Simulation summary

According to HSE06 ΔSCF on r2SCAN+rVV10 geometries, a Cl atom (in AlClH2N; bonded to Al) of the adsorbed product of the step O-AlCl2* + NH3 → O-AlCl(NH2)* + HCl (earlier: AlCl3 monomer binds at O-H and loses Cl as HCl) on α-cristobalite SiO2(101) with 4.9 Q³ silanols/nm² (coverage 0.61 per nm²) (remark: its lab check passed, but had no case like this; the product may have lower forms) has an EB(Cl 2p3/2) (adsorbate-free surface E_vac = 0, calibrated to one experimental line) of 205.06 eV. According to HSE06, interstitial O in monoclinic HfO2 [P21/c] (net spin 0 μB at charge 0 and 1 μB at charge -1) (remark: one charge is never the lowest (negative U)) has a (0/1-) CTL above the VBM of 2.89 eV and a (0/1-) CTL below the CBM of 2.83 eV. According to r2SCAN+rVV10, zinc- and germanium-codoped wurtzite AlN, with 16.7% and 16.7% of cation sites occupied, respectively (stress-free, one quasi-random Al32Zn8Ge8N48 cell, single domain) (remark: not checked against measurements) has a piezoelectric tensor component e33 of 1.11 C/m², a piezoelectric tensor component e31 of -0.51 C/m², a piezoelectric tensor component e15 of -0.32 C/m² and an e31,f of -0.81 C/m². According to r2SCAN+rVV10, the polar Pca2₁ phase of HfO2 with 12.5 cat.% Gd and compensating vacancies on 3.12% of O sites ((001) film at +2% biaxial strain, one quasi-random Hf28Gd4O62 cell, single domain, axis 1 the long one and 3 along the polarization as counted from fluorite) (remark: not checked against measurements) has a piezoelectric tensor component e33 of -2.27 C/m², a piezoelectric tensor component e31 of -3.50 C/m², a piezoelectric tensor component e32 of -2.25 C/m², a piezoelectric tensor component e15 of -0.61 C/m² and a piezoelectric tensor component e24 of 0.39 C/m². According to r2SCAN, polar orthorhombic (Pca21) ZrO2 with Si on 3.12% of the cation sites and uncompensated vacancies on 1.56% of the O sites (stress-free, one quasi-random Zr31SiO63 cell, single domain, axis 1 the long one and 3 along the polarization as counted from fluorite) (remark: not checked against measurements) has a piezoelectric charge coefficient (d33) of -2.9 pm/V, a piezoelectric charge coefficient (d31) of -3.6 pm/V, a piezoelectric charge coefficient (d32) of -2.2 pm/V, a piezoelectric charge coefficient (d15) of -4.4 pm/V, a piezoelectric charge coefficient (d24) of 14.0 pm/V and a substrate-clamped piezoelectric response d33,f along c of -4.51 pm/V. At the optB88-vdW//rev-vdW-DF2 level, RuCl(CO)3* → Ru(CO)3* + Cl* on Ru/Si-terminated RuSi(110) with the CsCl structure (remark: this method puts whole depositions too far uphill) shows a reaction energy at infinite separation of the adsorbed species of 0.10 eV. At the RPBE on r2SCAN geometries level, migration of the W interstitial in MoSi2 [No. 139] (remark: not checked against measurements; may not be converged with the cell's size) shows an E_sol of W at the highest saddle point (μ_W = E_bulk) of 8.85 eV. At the r2SCAN with a full core hole level, an O atom (neighbours Ga at 1.97 Å (which has 5 O), Zn at 2.12 Å (5 O), In at 2.19 Å (5 O), In at 2.23 Å (6 O)) in amorphous In-Ga-Zn-O (In:Ga:Zn = 4:1:1) (defect-free, quenched sample 4, 1 eV broadening, energy scale calibrated to ZnO's measured peak) (remark: not checked against measurements; a learned potential made the glass) shows an O K-edge XANES peak height (absolute cross section, peak 1 of 5) of 0.71 Mb, an O K-edge XAS peak cross-section (peak 2 of 5) of 0.81 Mb, an O K-edge NEXAFS cross section at the 3rd of 5 maxima of 0.89 Mb, a σ_peak (O K-edge, peak 4 of 5) of 0.88 Mb and a σ_peak (O K-edge, peak 5 of 5) of 0.39 Mb. According to r2SCAN+rVV10, the reaction [C4H9S]* + HfCl4 → Cl* + [C4H9S]HfCl3 at a full inhibitor layer of butanethiol (bound by BuSH → C4H9S* + ½ H2; 5.4 per nm²) on bare Pt(111) (1.67 nm² cell) (remark: not checked against measurements; the separated products may be too high) has a reaction energy including product desorption, relative to the separated reactants of 1.72 eV. At the PBEsol level, an Ru monomer at a B step, the kind with triangular microfacets, on Ru(0001) (remark: functionals disagree on its spin) shows a first-neighbor distance to Ru at the foot of the step of 2.47 Å, a net Bader charge at the bottom of the step of -0.07 e and a magnitude of the Hirshfeld spin moment at the step's foot of 0.00 μB. According to PBE0-D3(BJ)//ωB97X-D3(BJ), the dissociation of gaseous Nb(SiH3)F4 into NbF4 and SiH3 (remark: not checked against measurements) has a BDE(0 K) of 1.73 eV. According to rev-vdW-DF2//r2SCAN+rVV10, the etch step *MoF2 + *F → MoF3(g) (the Mo is an adatom, and takes F from the terrace) on Mo(110) with a terrace F coverage of 3.6 nm⁻² (1.12 nm² cell) (remark: not checked against measurements; the open-shell product is less sure) has an overall activation energy with desorption included, taken as the largest climb from any state to a later one of 4.84 eV. According to r2SCAN ΔSCF on HSE06 geometries, a Ga atom (bonded to 4 O at 1.79 to 1.94 Å; 5.2 Å into the amorphous InGaZn4O7 from the interface) in a stack of amorphous HfO2 film on amorphous InGaZn4O7 (remark: atoms' shifts narrowly missed their lab check; one small model of the interface) has a Ga 2p XPS peak shift towards higher binding energy from the average position inside the amorphous InGaZn4O7 of 0.16 eV. According to HSE06, interstitial O2 in amorphous In-Zn-O (In:Zn = 1:3) (at a site beside a void where it rests at charge 0 as a triplet O2 molecule, with O bonded to no metal, and O bonded to Zn at 2.47 Å, Fermi level at the conduction band minimum, against O2 gas) (remark: a learned potential made the glass; not checked against measurements, and a related check on crystals missed; without dispersion; one site in one model; includes a lasting rearrangement of the glass) has a formation energy at charge -2 of 0.57 eV. At the r2SCAN level, an In atom (bonded to 5 O; 2.95 Å from the defect) at interstitial H (charge -1; as H on metal; nearest metals Ga at 1.6 Å, Zn at 1.9 Å, Zn at 2.3 Å, In at 3.0 Å and Zn at 3.2 Å) in amorphous In-Ga-Zn-O (In:Ga:Zn = 1:1:2) (remark: not checked against measurements; a learned potential made the glass; usually not the lowest form at this charge; includes a lasting rearrangement of the glass; without the cell's charged background, about 0.2 eV higher per unit of positive charge; with the core hole its sign may differ) shows an initial-state contribution to the In 1s binding energy shift from the average over In atoms in the defect-free film of 0.13 eV and a change in the atom's initial-state In 1s binding energy on introducing the defect of -0.20 eV. At the CCSD(T)//ωB97X-D3(BJ) level, Cl⁻ formation from gaseous RuCl(NH2) by electron-induced ion-pair dissociation, leaving Ru(NH2)⁺ (remark: not checked against measurements) shows an Eth (thermochemical, 0 K) of 7.93 eV. At the PBE0-D3(BJ)//ωB97X-D3(BJ) level, Cl⁻ formation from gaseous FeCl(CO)3 by electron-induced ion-pair dissociation, leaving Fe(CO)3⁺ (remark: not checked against measurements; a ground state's spin is unsure) shows an Eth (thermochemical, 0 K) of 6.99 eV. According to DD-RSH-CAM, the point defect Cd_In in GaInO4Zn [No. 160] has a nearest-neighbour Cd–O distance, charge state +1 of 2.21 Å, a Cd dopant offset from the lattice site at q = +1 of 0.08 Å, a nearest-neighbour Cd–O distance, charge state 0 of 2.22 Å, a Cd dopant offset from the lattice site at q = 0 of 0.13 Å, a nearest-neighbour Cd–O distance, charge state -1 of 2.29 Å and a Cd dopant offset from the lattice site at q = -1 of 0.03 Å. At the B2GP-PLYP-D3(BJ)//ωB97X-D3(BJ) level, the gas-phase dissociative ionization e⁻ + Ru(C2Me2)(CO)3 → Ru(C2Me2)(CO)2⁺ (rearranged) + CO + 2 e⁻ (C2Me2: 2-butyne) (remark: not checked against measurements) shows an Eth (thermochemical, 0 K) of 9.10 eV. According to rev-vdW-DF2//r2SCAN+rVV10, the etch step H2O2(g) → H2O (near the surface, with no covalent bond to it) + O (on a further Si and its neighbour Si), with the surface's Si-Si parted (the first reaction of H2O2 near the Si-Si dimer bond of (*Si)2(*SiH)SiH; biaxially strained by +2%) on dimerized Si(100)-(2×1) with one terminal Si-H bond per dimer atom (1.23 nm² cell) (remark: not checked against measurements) has an initial-state adsorption energy Ead (negative for binding) of -0.29 eV and an E(product) − E(separated reactants) of -4.71 eV. According to HSE06 (relaxed in HSE06), fluorine substituting for oxygen in amorphous indium gallium zinc oxide (In:Ga:Zn = 2:3:1) (at an O site originally bonded to Ga at 1.83 Å, In at 2.01 Å, In at 2.33 Å, Fermi level at the conduction band minimum, against ½F2 and ½O2) (remark: a learned potential made the glass; not checked against measurements; one site in one model; the ion has left its site, so it's more like an interstitial near a neutral vacancy) has a formation energy at charge -1 of -0.66 eV. According to ωB97M-V//ωB97X-D3(BJ), gaseous La(tBu)Cl2 (name: (tert-butyl)dichlorolanthanum) has an energy of the rearranged cation relative to the cation at the neutral geometry of -0.81 eV and an E(anion, optimized) − E(anion, neutral geometry) of -0.09 eV. According to rev-vdW-DF2 on r2SCAN+rVV10 geometries, one NH3 molecule in a-SiO2 with OH:Si = 1:6 (Si36O75H6 cell) (at one cell's lowest site, centred 2.4 Å from the nearest atom of the undisturbed glass, closest contact N to H 1.62 Å) (remark: not checked against measurements; the glass is a bond-switching model) has a solution energy (relative to the free gas, negative if bound) of -0.80 eV. At the detailed balance with unit sticking on rev-vdW-DF2 level, C2H4* on Ir(111) (remark: this method missed its lab check on binding energies) shows a log10 of the rate constant for desorption in s⁻¹ at 200 °C of 2.7, a log10 of the rate constant for desorption in s⁻¹ at 300 °C of 5.1 and a log10 of the rate constant for desorption in s⁻¹ at 400 °C of 6.8. At the PBEsol + Boltzmann transport with a constant mean free path level, LaP2Ru2 [No. 139] (r2SCAN structure) (remark: the same calculation in r2SCAN missed its lab check) shows an ordinary low-field Hall coefficient RH for B ∥ a at 295 K (negative for electrons) of 1.06 ×10⁻¹⁰ m³/C, a normal Hall coefficient at 295 K in a weak magnetic field parallel to c (negative for n-type conduction) of -2.55 ×10⁻¹⁰ m³/C and a directional mean of the ordinary Hall coefficient for ωcτ ≪ 1 at 295 K (RH < 0 for electrons) of -0.146 ×10⁻¹⁰ m³/C. According to ωB97M-V/SMD//B3LYP-D4, the second intermediate in the aqueous cleavage of the Si-O bond of Si(OH)2-O in the ring Si(OH)2O(SiH2O)4 (a cluster model of SiO2) by H3PO4 (3 further explicit waters, etchant at 1 mol/L, associative path; at this point: adduct) has a Si-O Wiberg bond order (bond to the leaving group) of 0.32, a partial charge on the central Si from IAO population analysis of 1.88 e and a partial charge on the leaving oxygen from intrinsic atomic orbital analysis of -0.84 e. At the r2SCAN ΔSCF on HSE06 geometries level, the mean line of the regular N atoms inside the Al0.5Ga0.5N in a stack of commensurately strained Al0.5Ga0.5N on (0001) GaN (remark: one small model of the interface; the alloy is an ordered stand-in; includes this model's interface dipole) shows an EB − ⟨EB⟩ for N 1s (average taken inside the GaN) of -0.08 eV. According to optB88-vdW//r2SCAN+rVV10, the reaction Mo(C6H6)2 → C12H11Mo* + H* (by C-H scission, on the surface's metal atoms) at a full inhibitor layer of aniline (bound by aniline → C6H6N* + ½ H2; 4.5 per nm²) on clean TiN(100) surface (1.78 nm² cell) (remark: not checked against measurements; a spectator ligand has slipped on or left its metal; a structure isn't fully relaxed; other bonds change too) has a reaction energy to the adsorbed products, relative to the separated reactants of 3.35 eV. At the scalar-relativistic Hartree-Fock level, an isolated system of two neutral beryllium atoms (lowest electronic state found, relative to the separate atoms) (remark: not checked against measurements) shows a potential energy of interaction with the atoms 1.2 Å apart of 6.756 eV, a potential energy of interaction with the atoms 1.3 Å apart of 4.997 eV, a potential energy of interaction with the atoms 1.4 Å apart of 3.742 eV, a potential energy of interaction with the atoms 1.5 Å apart of 2.522 eV, a potential energy of interaction with the atoms 1.6 Å apart of 1.663 eV and a potential energy of interaction with the atoms 1.8 Å apart of 0.403 eV. At the r2SCAN+rVV10 level, RuCp2 adsorbed on bare NiAl(110) (coverage 1.08 per nm², intact) shows a shortest nonbonded H···Ni distance between adsorbate H and surface Ni of 2.74 Å and a largest Δd(Ru-C) on adsorption of 0.017 Å. At the HSE06 level, hexagonal close-packed Re (remark: not checked against measurements; the lattice has imaginary phonons at 295 K in one or more functionals) shows a ρ₀λ product along a (constant mean free path approximation) of 7.80 ×10⁻¹⁶ Ω m², a ρλ along the c axis at constant λ of 4.57 ×10⁻¹⁶ Ω m² and a product of bulk resistivity and electron mean free path, averaged over current directions, with constant mean free path of 6.31 ×10⁻¹⁶ Ω m². At the optB88-vdW//rev-vdW-DF2 level, (10-11)-oriented, nitrogen-terminated epsilon-phase TaN with an atomic tantalum overlayer (1.12 nm² cell) (remark: not checked against measurements) shows an average formation energy per adsorbate with respect to solid Ta, 0.9 adsorbates/nm² of 1.56 eV and an average formation energy per adsorbate with respect to solid Ta, 14.3 adsorbates/nm² of 0.42 eV.